Calculated properties

bare Cu(111) substrate, ordered monolayer of the alkyne C20H38 (R-C≡CH → RCC* + ½ H2, R = octadecyl), areal density 5.21 nm⁻², 2-molecule supercell by BEEF-vdW on rev-vdW-DF2 geometries (remark: not checked against measurements) → energy of reaction per attached molecule starting from the unfunctionalised substrate and the gas (negative if downhill) -1.19 eV, substrate work function before coating 4.99 eV
HfO2(001) (monoclinic, clean surface), ordered monolayer of the thiol C12H23F3S (R-SH → RS* + H*, R = 12,12,12-trifluorododecyl, H* on a surface anion), areal density 3.79 nm⁻², 1-molecule supercell by optB88-vdW on rev-vdW-DF2 geometries (remark: not checked against measurements) → energy of reaction per attached molecule starting from the unfunctionalised substrate and the gas (negative if downhill) -2.86 eV
WO3(001) (monoclinic, clean surface), ordered monolayer of the amine C8H19N (R-NH2 → RNH2*, R = octyl), areal density 1.84 nm⁻², 1-molecule supercell by optB88-vdW on rev-vdW-DF2 geometries (remark: not checked against measurements) → energy of reaction per attached molecule starting from the unfunctionalised substrate and the gas (negative if downhill) -2.44 eV
clean TiO2 anatase (101), ordered monolayer of the phosphonic acid C11H25O3P (R-PO(OH)2 → RPO3H* + H*, R = undecyl, H* on a surface anion), areal density 3.45 nm⁻², 2-molecule supercell by BEEF-vdW on rev-vdW-DF2 geometries (remark: not checked against measurements) → energy of reaction per attached molecule starting from the unfunctionalised substrate and the gas (negative if downhill) -2.33 eV
bare W(110) substrate, ordered monolayer of the thiol C2H6S (R-SH → RS* + ½ H2, R = ethyl), areal density 3.54 nm⁻², 1-molecule supercell by r2SCAN+rVV10 on rev-vdW-DF2 geometries (remark: not checked against measurements) → energy of reaction per attached molecule starting from the unfunctionalised substrate and the gas (negative if downhill) -2.72 eV, substrate work function before coating 5.01 eV
pristine α-Al2O3(0001), ordered monolayer of the thiol C6HF5S (R-SH → RS* + H*, R = pentafluorophenyl, H* on a surface anion), areal density 2.56 nm⁻², 1-molecule supercell by r2SCAN+rVV10 on rev-vdW-DF2 geometries (remark: not checked against measurements) → energy of reaction per attached molecule starting from the unfunctionalised substrate and the gas (negative if downhill) -2.25 eV
bare monoclinic ZrO2(-111), ordered monolayer of the sulfonic acid C12H26O3S (R-SO3H → RSO3* + H*, R = dodecyl, H* on a surface anion), 2.25 molecules per nm², 1 per cell by BEEF-vdW on rev-vdW-DF2 geometries (remark: not checked against measurements) → energy of reaction per attached molecule starting from the unfunctionalised substrate and the gas (negative if downhill) -3.29 eV
bare Mo(110), ordered monolayer of the phosphonic acid C12H24F3O3P (R-PO(OH)2 → RPO3H* + ½ H2, R = 12,12,12-trifluorododecyl), 4.09 molecules per nm², 2 per cell by r2SCAN+rVV10 on rev-vdW-DF2 geometries (remark: not checked against measurements) → energy of reaction per attached molecule starting from the unfunctionalised substrate and the gas (negative if downhill) -3.96 eV, substrate work function before coating 4.77 eV
uncoated TiN(100) substrate, ordered monolayer of the thiol C18H38S (R-SH → RS* + ½ H2, R = octadecyl), areal density 4.48 nm⁻², 2-molecule supercell by BEEF-vdW on rev-vdW-DF2 geometries (remark: not checked against measurements) → energy of reaction per attached molecule starting from the unfunctionalised substrate and the gas (negative if downhill) -2.01 eV, substrate work function before coating 3.14 eV